Computed values

## L12 Ni₃Fe, iron-site zinc (ZnFe), 1-in-8 replacement
r2SCAN+rVV10 results
substitution energy: -0.1 eV

## RuFeIr₆ (space group P4/mmm), iron-site osmium (OsFe), 1-in-4 replacement
MACE-MPA-0 (machine-learned potential) results
substitution energy: 0.2 eV

## α-Ti₂O₃, titanium-site antimony (SbTi), 1-in-16 replacement
DFT (LDA) results
remark: doubtful: it includes the strain energy of another functional's geometry
substitution energy: 7.1 eV

## Fr₂LiYAt₆ (space group Fm-3m), astatine-site selenium (SeAt), 1-in-24 replacement
PET-MAD-S 1.6 (machine-learned potential) results
substitution energy: 0.9 eV

## BaBi₂O₆ (space group Fddd), bismuth-site tungsten (WBi), 1-in-8 replacement
WC results
remark: doubtful: it includes the strain energy of another functional's geometry
substitution energy: -5.2 eV

## Ca2CuZn4Ge3 (space group C222), Ga substituting for Ge (4-fold site), 1 in 9
DFT (PBEsol) results
substitution energy: 0.0 eV

## Si4C3Ge (space group Pmn21), As substituting for C (site 1 of 3), 1 in 12
DFT (r2SCAN) results
substitution energy: 2.7 eV

## Fe₂TlSe₂ (space group I4/mmm), iron-site copper (CuFe), 1-in-10 replacement
DFT (PBEsol) results
substitution energy: 0.2 eV

## orthorhombic AgCNS (space group Pnnm), Te substituting for Ag, 1 in 8
DFT (PBEsol) results
substitution energy: 1.4 eV

## MoSCl3 (space group P-1), As substituting for S, 1 in 8
SevenNet-0+D3(BJ) (machine-learned potential) results
substitution energy: 0.6 eV

## CdIn2O4 (space group I41/amd), Pt substituting for Cd, 1 in 4
BEEF-vdW results
remark: doubtful: it includes the strain energy of another functional's geometry
substitution energy: 4.4 eV

## ScPdP (space group P31m), palladium-site platinum (PtPd), 1-in-9 replacement
rMS-RPBEl results
remark: doubtful: it includes the strain energy of another functional's geometry
substitution energy: 0.0 eV

## In3Al2As2Sb3 (space group Cm), Hg substituting for Al (site 2 of 2), 1 in 6
DFT (LDA) results
remark: doubtful: it includes the strain energy of another functional's geometry
substitution energy: 0.7 eV

## Mo₂GaC MAX phase, gallium-site copper (CuGa), 1-in-8 replacement
hybrid DFT (HSE06) results
remark: doubtful: it includes the strain energy of another functional's geometry
substitution energy: 0.8 eV

## Ti2Co3Ge (space group P63/mmc), Al substituting for Ge, 1 in 6
SevenNet-l3i5 (machine-learned potential) results
substitution energy: 0.1 eV

## AuNiBi (space group F-43m), Al substituting for Ni, 1 in 8
SevenNet-l3i5 (machine-learned potential) results
substitution energy: -0.5 eV

## Cu₇GaSi₂ (space group I4/mmm), gallium-site aluminum (AlGa), 1-in-5 replacement
DFT (PBEsol) results
substitution energy: -0.2 eV

## Ge₃SiC (space group Cm), carbon-site boron (BC) (next to 3 Ge and 1 Si), 1-in-6 replacement
hybrid DFT (HSE06) results
substitution energy: -0.9 eV

## Sr₄Nb₃O₁₀ (space group I4/mmm), strontium-site yttrium (YSr) (9-fold site), 1-in-8 replacement
DFT (PBEsol) results
substitution energy: 0.8 eV

## D019 Fe₃Ga (space group P6₃/mmc), iron-site nickel (NiFe), 1-in-18 replacement
hybrid DFT (HSE06) results
remark: doubtful: it includes the strain energy of another functional's geometry
substitution energy: -0.4 eV

## Pb₂Ti₃O₈ (space group P-1), lead-site gallium (GaPb), 1-in-4 replacement
hybrid DFT (HSE06) results
substitution energy: 0.1 eV

## SrI2 (space group Pbca), Te substituting for I (3-fold site), 1 in 16
hybrid DFT (HSE06) results
substitution energy: 2.0 eV

## ordered Sc₀.₆Al₀.₄N (space group R-3m), nitrogen-site sulfur (SN) (site 3 of 3), 1-in-20 replacement
DFT (PBEsol) results
substitution energy: 2.0 eV

## AuPSe₄ (space group P-1), selenium-site bismuth (BiSe) (site 3 of 4), 1-in-24 replacement
HSE06+D3(BJ) results
substitution energy: 0.9 eV